DFT results

## alpha-GaN, P substituting for N adjacent to a F interstitial, charge 0, spin 1/2, about Cs symmetry, nucleus: F with 1 P at 2.07 Å, 3 Ga at 2.08 to 2.11 Å and 2 N at 2.36 Å, part of the defect, 2.07 Å from the atom with the most spin
HSE results
remark: this charge is never the stable one; in a test radical the isotropic part was over 25% off the all-electron value
smallest-magnitude ¹⁹F HFC tensor principal component: 317 MHz
middle-magnitude ¹⁹F HFC tensor principal component: 317 MHz
largest-magnitude principal value of the ¹⁹F hyperfine tensor: 1092 MHz
core-electron contribution A$_{1c}$ to the ¹⁹F Fermi contact term: -178 MHz

## α-quartz SiO$_2$ (space group P3$_2$21), B substituting for Si adjacent to a F interstitial, charge -1, spin 1/2, about C1 symmetry, nucleus: F with 1 Si at 1.64 Å, part of the defect, 2.36 Å from the atom with the most spin
HSE results
remark: in a test radical the isotropic part was over 25% off the all-electron value
smallest-magnitude ¹⁹F HFC tensor principal component: -6.49 MHz
middle-magnitude ¹⁹F HFC tensor principal component: -8.68 MHz
largest-magnitude principal value of the ¹⁹F hyperfine tensor: 19.3 MHz
core-electron contribution A$_{1c}$ to the ¹⁹F Fermi contact term: -3.93 MHz